Simulation summary

aluminium nitride (AlN), substitutional W on the Al site (WAl), charge +2, spin 1/2, about Cs symmetry, nucleus: Al with 4 N at 1.85 to 1.94 Å, 3.21 Å from the atom with the most spin, mean of 2 alike | PBEsol on HSE06 geometries (remark: the isotropic part lacks core polarization) | ²⁷Al Fermi contact coupling A_iso 26.9 MHz | ²⁷Al anisotropic hyperfine constant b (A∥ = a + 2b) 2.31 MHz
amorphous SrTiO3, reaction Sr-O + HF → Sr-F + H-O of one molecule with one Sr-O bond, at one 2.65 Å bond picked as typical, with the attacked Sr bonded to 7 O, and the leaving O to 1 Ti and 3 Sr at angles of 101°, 116° and 125° to the bond | PBE0-D3(BJ) on r²SCAN+rVV10 geometries (remark: the same calculation in r2SCAN+rVV10 missed its lab check on reaction energies; a learned potential made the glass; other bonds change too; the search is unsure in glasses with a metal; the molecule falls apart with no barrier) | energy of the product minus that of the free molecule plus the empty glass -0.94 eV